Calculated properties

Crystal; Case; Method; Remark; Base-10 logarithm of the equilibrium fractional coverage of the intact adsorbate at 250 °C, without reactions
α-cristobalite SiO2(101) slab terminated with NH2 at 4.9 groups/nm²; (dimethylamino)trimethylsilane adsorbed, 1.63 nm² supercell, gas pressure 10 Pa; transition-state theory on optB88-vdW//r2SCAN+rVV10; "not checked against measurements; the slab has a lower form; the surface is metastable, as it has a lower form"; -6.0